Computed values

r²SCAN gives La₂Rh₃AuGe₄ in P4̄m2 a plasma frequency of 4.06 eV, a rms Fermi velocity of 4.49 ×10⁵ m/s, a resistivity times mean free path of 13.9 ×10⁻¹⁶ Ω m², a lowest plasma frequency of 2.28 eV, a highest plasma frequency of 4.71 eV and a resistivity times mean free path along best axis of 10.5 ×10⁻¹⁶ Ω m².

r²SCAN predicts that Ca₅Pd₄Ag in P4/mmm has a plasma frequency of 4.55 eV, a rms Fermi velocity of 7.55 ×10⁵ m/s, a resistivity times mean free path of 19.7 ×10⁻¹⁶ Ω m², a lowest plasma frequency of 4.00 eV, a highest plasma frequency of 4.81 eV and a resistivity times mean free path along best axis of 17.8 ×10⁻¹⁶ Ω m².

r2SCAN+rVV10 predicts that B1 YTe has a plasma frequency of 5.93 eV, a rms Fermi velocity of 8.28 ×10⁵ m/s and a resistivity times mean free path of 12.0 ×10⁻¹⁶ Ω m².

r²SCAN predicts that Sc₂MnAl₃ in R3̄m has a plasma frequency of 2.59 eV, a rms Fermi velocity of 2.83 ×10⁵ m/s, a resistivity times mean free path of 22.7 ×10⁻¹⁶ Ω m², a lowest plasma frequency of 2.36 eV, a highest plasma frequency of 3.00 eV and a resistivity times mean free path along best axis of 18.3 ×10⁻¹⁶ Ω m².

r²SCAN predicts that BaCaMg in Imma has a plasma frequency of 2.55 eV, a rms Fermi velocity of 3.26 ×10⁵ m/s, a resistivity times mean free path of 26.9 ×10⁻¹⁶ Ω m², a lowest plasma frequency of 2.13 eV, a highest plasma frequency of 3.00 eV and a resistivity times mean free path along best axis of 21.6 ×10⁻¹⁶ Ω m².

r²SCAN gives La₂NiRh₂ in Cmce a plasma frequency of 2.43 eV, a rms Fermi velocity of 3.25 ×10⁵ m/s, a resistivity times mean free path of 28.8 ×10⁻¹⁶ Ω m², a lowest plasma frequency of 2.31 eV, a highest plasma frequency of 2.57 eV and a resistivity times mean free path along best axis of 25.8 ×10⁻¹⁶ Ω m².

r²SCAN gives VMnB₃ in Cmcm a plasma frequency of 3.48 eV, a rms Fermi velocity of 3.31 ×10⁵ m/s, a resistivity times mean free path of 14.8 ×10⁻¹⁶ Ω m², a lowest plasma frequency of 2.34 eV, a highest plasma frequency of 4.28 eV and a resistivity times mean free path along best axis of 9.79 ×10⁻¹⁶ Ω m².

r²SCAN gives Cr3Mn3B8 in Pmm2 a plasma frequency of 3.46 eV, a rms Fermi velocity of 3.03 ×10⁵ m/s, a resistivity times mean free path of 13.5 ×10⁻¹⁶ Ω m², a lowest plasma frequency of 2.77 eV, a highest plasma frequency of 4.04 eV and a resistivity times mean free path along best axis of 9.61 ×10⁻¹⁶ Ω m².

r²SCAN predicts that Sc₄SnSiN in Cmcm has a plasma frequency of 2.02 eV, a rms Fermi velocity of 1.98 ×10⁵ m/s, a resistivity times mean free path of 26.0 ×10⁻¹⁶ Ω m², a lowest plasma frequency of 2.00 eV, a highest plasma frequency of 2.04 eV and a resistivity times mean free path along best axis of 24.6 ×10⁻¹⁶ Ω m².

r²SCAN predicts that TiRuIr₆ in P4/mmm has a plasma frequency of 5.68 eV, a rms Fermi velocity of 4.81 ×10⁵ m/s, a resistivity times mean free path of 7.77 ×10⁻¹⁶ Ω m², a lowest plasma frequency of 5.62 eV, a highest plasma frequency of 5.71 eV and a resistivity times mean free path along best axis of 7.76 ×10⁻¹⁶ Ω m².

r²SCAN gives Mg₃CuZn₂ in Cmmm a plasma frequency of 8.17 eV, a rms Fermi velocity of 12.3 ×10⁵ m/s, a resistivity times mean free path of 9.41 ×10⁻¹⁶ Ω m², a lowest plasma frequency of 7.94 eV, a highest plasma frequency of 8.32 eV and a resistivity times mean free path along best axis of 9.03 ×10⁻¹⁶ Ω m².

r²SCAN predicts that Pt₂AgSn in Fm3̄m has a plasma frequency of 7.83 eV, a rms Fermi velocity of 10.3 ×10⁵ m/s and a resistivity times mean free path of 8.29 ×10⁻¹⁶ Ω m².

r²SCAN predicts that SrPt3Ag2 in P6/mmm has a plasma frequency of 4.35 eV, a rms Fermi velocity of 6.74 ×10⁵ m/s, a resistivity times mean free path of 18.7 ×10⁻¹⁶ Ω m², a lowest plasma frequency of 4.06 eV, a highest plasma frequency of 4.49 eV and a resistivity times mean free path along best axis of 17.2 ×10⁻¹⁶ Ω m².

r²SCAN predicts that Co₂Pd₂Pt in Immm has a plasma frequency of 5.71 eV, a rms Fermi velocity of 5.11 ×10⁵ m/s, a resistivity times mean free path of 9.53 ×10⁻¹⁶ Ω m², a lowest plasma frequency of 4.98 eV, a highest plasma frequency of 6.75 eV and a resistivity times mean free path along best axis of 6.65 ×10⁻¹⁶ Ω m².

r2SCAN+rVV10 predicts that SrPa2Se5 in I4/mcm has a plasma frequency of 0.70 eV, a rms Fermi velocity of 1.14 ×10⁵ m/s, a resistivity times mean free path of 119 ×10⁻¹⁶ Ω m², a lowest plasma frequency of 0.45 eV, a highest plasma frequency of 0.79 eV and a resistivity times mean free path along best axis of 93.8 ×10⁻¹⁶ Ω m².

r²SCAN predicts that Hf₂VAl₃ in P6₃/mmc has a plasma frequency of 1.67 eV, a rms Fermi velocity of 2.74 ×10⁵ m/s, a resistivity times mean free path of 65.9 ×10⁻¹⁶ Ω m², a lowest plasma frequency of 1.56 eV, a highest plasma frequency of 1.87 eV and a resistivity times mean free path along best axis of 50.2 ×10⁻¹⁶ Ω m².

r²SCAN predicts that Rh₃B in Cmcm has a plasma frequency of 4.80 eV, a rms Fermi velocity of 3.39 ×10⁵ m/s, a resistivity times mean free path of 7.92 ×10⁻¹⁶ Ω m², a lowest plasma frequency of 3.82 eV, a highest plasma frequency of 6.20 eV and a resistivity times mean free path along best axis of 5.16 ×10⁻¹⁶ Ω m².

r²SCAN gives YBiRuO₆ in P3̄1c a plasma frequency of 1.37 eV, a rms Fermi velocity of 2.05 ×10⁵ m/s, a resistivity times mean free path of 68.6 ×10⁻¹⁶ Ω m², a lowest plasma frequency of 1.17 eV, a highest plasma frequency of 1.46 eV and a resistivity times mean free path along best axis of 66.8 ×10⁻¹⁶ Ω m².

r²SCAN gives Ca₂NiRhSi₂ in P4̄m2 a plasma frequency of 3.82 eV, a rms Fermi velocity of 4.29 ×10⁵ m/s, a resistivity times mean free path of 15.4 ×10⁻¹⁶ Ω m², a lowest plasma frequency of 3.09 eV, a highest plasma frequency of 4.13 eV and a resistivity times mean free path along best axis of 12.9 ×10⁻¹⁶ Ω m².

r²SCAN predicts that Sc₂Pd₃Ga₂ in C2/m has a plasma frequency of 3.90 eV, a rms Fermi velocity of 4.45 ×10⁵ m/s, a resistivity times mean free path of 15.8 ×10⁻¹⁶ Ω m², a lowest plasma frequency of 3.60 eV, a highest plasma frequency of 4.11 eV and a resistivity times mean free path along best axis of 14.9 ×10⁻¹⁶ Ω m².

r²SCAN predicts that VPdAu in I4mm has a plasma frequency of 2.92 eV, a rms Fermi velocity of 3.58 ×10⁵ m/s, a resistivity times mean free path of 22.5 ×10⁻¹⁶ Ω m², a lowest plasma frequency of 2.84 eV, a highest plasma frequency of 2.95 eV and a resistivity times mean free path along best axis of 21.4 ×10⁻¹⁶ Ω m².

r²SCAN predicts that Mg₂In₈Sn in C2/m has a plasma frequency of 6.42 eV, a rms Fermi velocity of 9.95 ×10⁵ m/s, a resistivity times mean free path of 12.5 ×10⁻¹⁶ Ω m², a lowest plasma frequency of 5.96 eV, a highest plasma frequency of 7.12 eV and a resistivity times mean free path along best axis of 10.6 ×10⁻¹⁶ Ω m².

r²SCAN gives SrPdIn₂Sn in I4mm a plasma frequency of 5.17 eV, a rms Fermi velocity of 8.77 ×10⁵ m/s, a resistivity times mean free path of 16.4 ×10⁻¹⁶ Ω m², a lowest plasma frequency of 5.10 eV, a highest plasma frequency of 5.21 eV and a resistivity times mean free path along best axis of 16.4 ×10⁻¹⁶ Ω m².

r²SCAN predicts that Y₂CoIrB₂N₂ in P4̄m2 has a plasma frequency of 3.01 eV, a rms Fermi velocity of 4.75 ×10⁵ m/s, a resistivity times mean free path of 27.4 ×10⁻¹⁶ Ω m², a lowest plasma frequency of 2.80 eV, a highest plasma frequency of 3.11 eV and a resistivity times mean free path along best axis of 24.1 ×10⁻¹⁶ Ω m².